r2SCAN run on an N vacancy with added F near the interface of Si3N4 on the polar faces of GaN, 1.5 Å into the amorphous Si3N4 from interface 1, the Ga face, (0001), of GaN against Si3N4 (remark: one site in one model; the defect moves or rebonds away from this site; not checked against measurements) finished: passivation energy ΔE_pass w.r.t. molecular F2 at E_F − E_VBM = E_g/2 in GaN (< 0 if exothermic) = -4.33 eV, reaction energy for defect + HF → passivated defect + 1/2 H2 (negative if exothermic), Fermi level at midgap of GaN = -1.51 eV
HSE06 run on a Ga dangling bond (backed by three N) with added F near the interface of HfO2 on GaN(0001), 0.7 Å into the GaN from interface 1, the Ga face, (0001), of GaN against HfO2 (remark: one site in one model; the site was built around H, so may be tight; a lower structure may be missing; the passivant also bonds to other atoms; not checked against measurements) finished: passivation energy ΔE_pass w.r.t. molecular F2 at E_F − E_VBM = E_g/2 in GaN (< 0 if exothermic) = -3.72 eV, reaction energy for defect + HF → passivated defect + 1/2 H2 (negative if exothermic), Fermi level at midgap of GaN = -0.81 eV